Computed values

We ran ωB97M-V//r2SCAN+rVV10 on the reaction O-H* + Hf(MeCp)2Me(OMe) → O-Hf(MeCp)2(OMe)* + CH4 (Hf(MeCp)2Me(OMe) = methoxo(methyl)bis(methylcyclopentadienyl)hafnium) at a full inhibitor layer of butylphosphonic acid (bound by BuPO3H2 + OH* → PC4H10O3* + H2O; 3.3 per nm²), less one molecule per cell, on amorphous HfO2 with 6.7 OH per nm² (1.19 nm² cell) (remark: not checked against measurements; an unconfirmed saddle; one patch of a glass that a learned potential made) and found that its ETS relative to the separated reactants is -0.33 eV, its activation energy Ea referenced to the adsorbed state is 0.92 eV and its transition-state destabilization by the inhibitor (positive if raised), inhibited minus uninhibited surface at their respective best sites is 0.16 eV.
We ran r2SCAN+rVV10 on the reaction [C2H5S]* + Mo(CO)6 → [C2H5S]Mo(CO)5* + CO at a full inhibitor layer of ethanethiol (bound by EtSH + OH* → C2H5S* + H2O; 4.5 per nm²), less one molecule per cell, on a-Al₂O₃ (7.2 OH/nm²) (surface cell area 1.11 nm²) (remark: not checked against measurements; one patch of a glass that a learned potential made; the slab has a lower form) and found that its ETS relative to the separated reactants is 0.59 eV, its activation energy Ea referenced to the adsorbed state is 1.28 eV, its ΔE_rxn (separated reactants → adsorbed products) is -0.03 eV and its ΔE, separated reactants → separated products is 0.19 eV.
When the reaction [C4H11N]* + MoCl5 → [C4H11N]·MoCl5 at a full inhibitor layer of butylamine (bound by BuNH2 → C4H11N*; 1.7 per nm²), less one molecule per cell, on amorphous Si₃N₄ surface with 4.3 NH₂ nm⁻² and 4.3 NH nm⁻² (surface cell area 1.16 nm²) is calculated with r2SCAN+rVV10 (remark: not checked against measurements; its edge-sharing tetrahedra may be unusually reactive; one patch of a glass that a learned potential made; the slab has a lower form), the ETS relative to the separated reactants is 0.30 eV, the activation energy Ea referenced to the adsorbed state is 2.21 eV, the ΔE_rxn (separated reactants → adsorbed products) is -0.22 eV and the ΔE, separated reactants → separated products is 0.92 eV.
We ran rev-vdW-DF2//r2SCAN+rVV10 on the reaction HfCp(NMe2)3 → Hf(C5H5)(NMe2)2* + NMe2* (HfCp(NMe2)3 = (cyclopentadienyl)tris(dimethylamido)hafnium) at a full inhibitor layer of butanoic acid (bound by nPrCOOH → C4H7O* + O* + ½ H2; 4.0 per nm²) on clean (110) facet of W (surface cell area 1.48 nm²) (remark: not checked against measurements; from a constrained structure, not a true saddle) and found that its ETS relative to the separated reactants is 2.62 eV, its activation energy Ea referenced to the adsorbed state is 3.49 eV and its transition-state destabilization by the inhibitor (positive if raised), inhibited minus uninhibited surface at their respective best sites is 5.00 eV.
When the reaction Mo(CO)6 → Mo(CO)5* + CO at a full inhibitor layer of pivalic acid (bound by tBuCOOH + OH* → C5H9O2* + H2O; 2.8 per nm²) on a-SiO₂ (4.1 OH/nm²) (surface cell area 1.45 nm²) is calculated with rev-vdW-DF2//r2SCAN+rVV10 (remark: not checked against measurements; one patch of a glass that a learned potential made; the slab has a lower form), the ETS relative to the separated reactants is 1.74 eV, the activation energy Ea referenced to the adsorbed state is 2.22 eV, the transition-state destabilization by the inhibitor (positive if raised), inhibited minus uninhibited surface at their respective best sites is 1.22 eV, the ΔE_rxn (separated reactants → adsorbed products) is 1.43 eV and the ΔE, separated reactants → separated products is 1.60 eV.
We ran r2SCAN+rVV10 on the reaction MoCl5 → MoCl4* + Cl* at a full inhibitor layer of methanethiol (bound by MeSH → CH3S* + ½ H2; 6.2 per nm²), less one molecule per cell, on bare TiN(100) slab (surface cell area 1.78 nm²) (remark: not checked against measurements; the top may be a constrained point on the way into the layer) and found that its ETS relative to the separated reactants is -1.51 eV and its transition-state destabilization by the inhibitor (positive if raised), inhibited minus uninhibited surface at their respective best sites is 4.12 eV.
When the reaction O-H* + HfCl4 → O-HfCl3* + HCl at a full inhibitor layer of butylphosphonic acid (bound by BuPO3H2 + OH* → PC4H10O3* + H2O; 4.5 per nm²) on hydroxylated m-ZrO₂(1̄11) slab carrying 4.5 bridging OH per nm² (surface cell area 1.33 nm²) is calculated with rev-vdW-DF2//r2SCAN+rVV10 (remark: not checked against measurements; from a constrained structure, not a true saddle; the reference layer relaxed to a lower form), the ETS relative to the separated reactants is 3.72 eV, the activation energy Ea referenced to the adsorbed state is 4.68 eV and the transition-state destabilization by the inhibitor (positive if raised), inhibited minus uninhibited surface at their respective best sites is 5.68 eV.
We ran r2SCAN+rVV10 on the reaction Ru(PhEt)(Et-chd) → Ru(PhEt)* + Et-chd* (Ru(PhEt)(Et-chd) = (1-ethyl-1,4-cyclohexadiene)(ethylbenzene)ruthenium) at a full inhibitor layer of butylphosphonic acid (bound by BuPO3H2 → PC4H10O3* + ½ H2; 5.7 per nm²), less one molecule per cell, on clean (0001) facet of Ru (surface cell area 1.57 nm²) (remark: not checked against measurements; from a constrained structure, not a true saddle; the inhibitors move aside, over an unknown barrier; the reference layer relaxed to a lower form) and found that its ETS relative to the separated reactants is 6.90 eV, its activation energy Ea referenced to the adsorbed state is 7.68 eV and its transition-state destabilization by the inhibitor (positive if raised), inhibited minus uninhibited surface at their respective best sites is 9.01 eV.
When the reaction MoO2Cl* + H2 → MoHOCl(OH)* on a-Ta₂O₅ (4.7 OH/nm²) bearing O-MoO₂Cl* from O-H* + MoO₂Cl₂ → O-MoO₂Cl* + HCl (surface cell area 1.27 nm²) is calculated with ωB97M-V//r2SCAN+rVV10 (remark: not checked against measurements; one patch of a glass that a learned potential made; the precursor's own reaction is doubtful; the reference surface relaxed to a lower form; the slab has a lower form), the ETS relative to the separated reactants is 1.60 eV and the ΔE_rxn (separated reactants → adsorbed products) is 0.14 eV.
We ran optB88-vdW//r2SCAN+rVV10 on the reaction Ru(EtCp)2 → C14H17Ru* + H* (by C-H scission; Ru(EtCp)2 = bis(ethylcyclopentadienyl)ruthenium) at a full inhibitor layer of acetylacetone (enol) (bound by Hacac → C5H7O2* + ½ H2; 3.3 per nm²), less one molecule per cell, on clean (110) facet of Mo (surface cell area 1.54 nm²) (remark: not checked against measurements; an unconfirmed saddle) and found that its ETS relative to the separated reactants is 0.79 eV, its activation energy Ea referenced to the adsorbed state is 1.77 eV and its transition-state destabilization by the inhibitor (positive if raised), inhibited minus uninhibited surface at their respective best sites is 3.27 eV.
When the reaction RuO4 → RuO4* (between the inhibitors) at a full inhibitor layer of 1,2,4-triazole (bound by triazole → C2H2N3* + ½ H2; 5.4 per nm²) on clean (111) facet of Cu (surface cell area 1.48 nm²) is calculated with r2SCAN+rVV10 (remark: not checked against measurements; the inhibitors move aside, over an unknown barrier; the top may be a constrained point on the way into the layer), the ETS relative to the separated reactants is -0.27 eV and the activation energy Ea referenced to the adsorbed state is 0.21 eV.
We ran rev-vdW-DF2//r2SCAN+rVV10 on the reaction [C2H3O2]* + MoCl5 → Cl* + [C2H3O2]MoCl4* at a full inhibitor layer of acetic acid (bound by AcOH → C2H3O2* + ½ H2; 6.8 per nm²) on clean (0001) facet of Co (surface cell area 1.47 nm²) (remark: not checked against measurements; an unconfirmed saddle) and found that its ETS relative to the separated reactants is 0.56 eV.
When the reaction MoOCl4 → MoCl4* + O* on disordered RuO₂ adlayer on Ru(0001) with surface OH coverage of 3.8 per nm² (model of native RuOx on Ru) (surface cell area 1.57 nm²) is calculated with rev-vdW-DF2//r2SCAN+rVV10 (remark: r2SCAN+rVV10 missed its lab check on barriers; its electronic state is in doubt; one patch of a glass that a learned potential made; the reference surface relaxed to a lower form; the surface rearranged as it relaxed), the ETS relative to the separated reactants is -1.01 eV.